We ran r2SCAN on Li2La6Y2Si6O24(O2) [P-1] and found that its density ρ is 4.90 g/cm³, its ΔE vs. competing phases is 28 meV/atom and its atomisation energy per atom is 6.61 eV atom⁻¹. We ran PBEsol on Ta2Te [P4/nmm] and found that its density ρ is 12.80 g/cm³, its ΔE vs. competing phases is -8 meV/atom and its N(EF) is 0.81 per eV per atom. We ran r2SCAN on CaIrAs [Pnma] and found that its density ρ is 9.16 g/cm³, its ΔE vs. competing phases is 72 meV/atom, its atomisation energy per atom is 4.84 eV atom⁻¹ and its N(EF) is 0.34 per eV per atom. We ran r2SCAN on LaY2Pt9 [R-3m] and found that its density ρ is 15.40 g/cm³, its ΔE vs. competing phases is 13 meV/atom, its atomisation energy per atom is 6.31 eV atom⁻¹ and its N(EF) is 0.76 per eV per atom. Experimentally, Ir2Si (Pnma) has a density of 17.066 g/cm³ (X-ray). When Ir2Si [P-62m] (nonmagnetic calculation) is calculated with r2SCAN, the density ρ is 16.43 g/cm³, the atomisation energy per atom is 6.65 eV atom⁻¹ and the N(EF) is 0.764 per eV per atom. We ran r2SCAN on Ti4Ge2N3 [Cmce] and found that its density ρ is 5.85 g/cm³, its ΔE vs. competing phases is 111 meV/atom, its atomisation energy per atom is 5.88 eV atom⁻¹ and its N(EF) is 0.38 per eV per atom. When Sc4VC4 [C2/m] is calculated with r2SCAN, the density ρ is 3.89 g/cm³, the ΔE vs. competing phases is 118 meV/atom, the atomisation energy per atom is 6.22 eV atom⁻¹ and the N(EF) is 0.14 per eV per atom. We ran r2SCAN0 on Al16Hf7GeO40 [Pmm2] and found that its density ρ is 5.76 g/cm³ and its ΔE vs. competing phases is 107 meV/atom. We ran r2SCAN on VAlSi14C16 [P3m1] and found that its density ρ is 3.27 g/cm³ and its atomisation energy per atom is 6.32 eV atom⁻¹. When Nb3Ag [C2/m] is calculated with r2SCAN, the density ρ is 8.99 g/cm³, the ΔE vs. competing phases is 21 meV/atom, the atomisation energy per atom is 5.52 eV atom⁻¹ and the N(EF) is 1.11 per eV per atom. When NaNi2O4 [R-3m] is calculated with r2SCAN+U, the density ρ is 4.43 g/cm³. When KSr2Hf2TiON5 [P4/nmm] is calculated with r2SCAN, the density ρ is 6.07 g/cm³, the ΔE vs. competing phases is 36 meV/atom and the atomisation energy per atom is 5.85 eV atom⁻¹. We ran r2SCAN on K2(NO2)(NO3) [P1] and found that its density ρ is 2.11 g/cm³, its ΔE vs. competing phases is 17 meV/atom and its atomisation energy per atom is 3.84 eV atom⁻¹. We ran r2SCAN on MnN [P4] and found that its density ρ is 6.13 g/cm³, its ΔE vs. competing phases is 17 meV/atom, its atomisation energy per atom is 4.58 eV atom⁻¹ and its N(EF) is 0.28 per eV per atom. We ran r2SCAN+rVV10 on Sn4TeBr6 [R3] and found that its density ρ is 4.67 g/cm³, its ΔE vs. competing phases is 87 meV/atom and its atomisation energy per atom is 2.92 eV atom⁻¹. When Cr9S14 [P6/m] is calculated with r2SCAN, the density ρ is 2.75 g/cm³, the ΔE vs. competing phases is 74 meV/atom, the atomisation energy per atom is 4.11 eV atom⁻¹ and the N(EF) is 0.15 per eV per atom. When ordered PtSn0.5Si0.5 [P2_1/m] is calculated with PBEsol, the density ρ is 12.78 g/cm³, the ΔE vs. competing phases is 47 meV/atom and the N(EF) is 0.35 per eV per atom. When CdZn2O3 [Cmc2_1] is calculated with r2SCAN, the density ρ is 6.14 g/cm³, the ΔE vs. competing phases is 24 meV/atom and the atomisation energy per atom is 3.55 eV atom⁻¹. When ordered GaSb0.75As0.25 [I-42m] is calculated with r2SCAN+rVV10, the density ρ is 5.56 g/cm³, the ΔE vs. competing phases is 15 meV/atom and the atomisation energy per atom is 3.20 eV atom⁻¹. We ran r2SCAN+rVV10 on ordered Ba1.5Sr0.5C3 [P2_1] and found that its density ρ is 4.27 g/cm³, its ΔE vs. competing phases is 13 meV/atom and its atomisation energy per atom is 5.64 eV atom⁻¹. We ran r2SCAN+rVV10 on CaSnTeO6 [Pna21] and found that its density ρ is 5.75 g/cm³, its ΔE vs. competing phases is -16 meV/atom and its atomisation energy per atom is 4.82 eV atom⁻¹. When Mn3Fe7B10 [Pccn] is calculated with r2SCAN, the density ρ is 6.53 g/cm³, the ΔE vs. competing phases is 184 meV/atom, the atomisation energy per atom is 5.37 eV atom⁻¹ and the N(EF) is 0.39 per eV per atom. We ran r2SCAN on Mg6GaO8 [Fm-3m] and found that its density ρ is 3.87 g/cm³, its ΔE vs. competing phases is 105 meV/atom, its atomisation energy per atom is 5.02 eV atom⁻¹ and its N(EF) is 0.26 per eV per atom. We ran r2SCAN on L12 Cu3Ag and found that its density ρ is 9.58 g/cm³, its ΔE vs. competing phases is 101 meV/atom, its atomisation energy per atom is 3.54 eV atom⁻¹ and its N(EF) is 0.29 per eV per atom.